Computed values

Formula  Case  Theory  Remark  Result
amorphous In-Ga oxide (In:Ga = 1:2)  O atom (bonded to 1 In and 2 Ga; 3.20 Å from the defect) at interstitial H (charge -1; as a hydroxyl; nearest metals Ga at 2.4 Å, In at 2.6 Å, Ga at 2.7 Å, Ga at 2.8 Å and Ga at 3.1 Å)  LAK on r2SCAN geometries  such values missed their lab check; a learned potential made the glass; metals trap two of the electrons, and in HSE06 such forms are almost never as stable as charge +1; includes a lasting rearrangement of the glass  quadrupole coupling C_Q of ¹⁷O 6.01 MHz
amorphous InGaZnO_x (In/Ga/Zn molar ratio 1/1/4)  O atom (bonded to 1 In and 4 Zn; to 1 In and 3 Zn without the defect; 2.95 Å from the defect) at interstitial H (charge +1; as a hydroxyl; nearest metals Zn at 2.4 Å, In at 2.5 Å, Zn at 2.5 Å, In at 2.6 Å and Zn at 2.7 Å)  r2SCAN  such values missed their lab check; a learned potential made the glass; includes a lasting rearrangement of the glass  quadrupole coupling C_Q of ¹⁷O 2.36 MHz; field-gradient asymmetry η 0.29
amorphous InGaZnO_x (In/Ga/Zn molar ratio 4/1/1)  O atom (bonded to 4 In; 3.69 Å from the defect) at an O vacancy (charge +2; the missing O was bonded to 2 In and 1 Ga; nearest metals In at 2.0 Å, Ga at 2.1 Å, In at 2.7 Å, Zn at 3.1 Å and Ga at 3.1 Å)  HSE06 on r2SCAN geometries  such values missed their lab check; a learned potential made the glass  quadrupole coupling C_Q of ¹⁷O 3.21 MHz
amorphous In-Zn oxide (In:Zn = 5:1)  O atom (bonded to 3 In at 2.07 to 2.14 Å), defect-free, quenched sample 3  r2SCAN  such values missed their lab check; a learned potential made the glass  quadrupole coupling C_Q of ¹⁷O 5.11 MHz; field-gradient asymmetry η 0.39
amorphous In-Ga-Zn oxide (In:Ga:Zn = 2:3:1)  O atom (bonded to 1 Ga and 2 Zn; 2.67 Å from the defect) at an O vacancy holding one H (charge +1; as H on metal; the missing O was bonded to 2 In and 1 Ga; nearest metals Ga at 1.9 Å, In at 1.9 Å, In at 2.5 Å, Ga at 2.9 Å and Zn at 3.0 Å)  HSE06 on r2SCAN geometries  such values missed their lab check; a learned potential made the glass  quadrupole coupling C_Q of ¹⁷O 5.96 MHz
non-crystalline Ga-Zn oxide of metal composition Ga:Zn = 1:2  O atom (bonded to 1 Ga and 2 Zn at 1.84 to 1.90 Å), pristine, quenched model 5  r2SCAN  such values missed their lab check; a learned potential made the glass  quadrupole coupling C_Q of ¹⁷O 3.93 MHz; field-gradient asymmetry η 0.48
amorphous InGaZnO_x (In/Ga/Zn molar ratio 3/2/1)  O atom (bonded to 2 In and 2 Ga; 2.54 Å from the defect) at an O vacancy (charge 0; the missing O was bonded to 2 In and 1 Ga; nearest metals In at 1.5 Å, In at 1.8 Å, Ga at 2.2 Å, In at 3.6 Å and Ga at 3.7 Å)  HSE06 on r2SCAN geometries  such values missed their lab check; a learned potential made the glass; the structure isn't a minimum in HSE06  quadrupole coupling C_Q of ¹⁷O 2.81 MHz
non-crystalline In-Ga oxide of metal composition In:Ga = 2:1  O atom (neighbours Ga at 1.84 Å (which has 4 O), Ga at 1.86 Å (5 O), In at 2.05 Å (6 O); 3.53 Å from the defect) at an O vacancy with one H 4.3 Å away (charge -1; as H on metal; the missing O was bonded to 2 In and 1 Ga; the metals nearest to the vacant site are In at 1.8 Å, In at 2.0 Å, In at 2.2 Å, In at 2.3 Å and In at 3.8 Å)  r2SCAN  such values missed their lab check; a learned potential made the glass; it may ionize in a larger cell; metals trap two of the electrons, and in HSE06 such forms are almost never as stable as charge +1  quadrupole coupling C_Q of ¹⁷O 4.72 MHz; field-gradient asymmetry η 0.43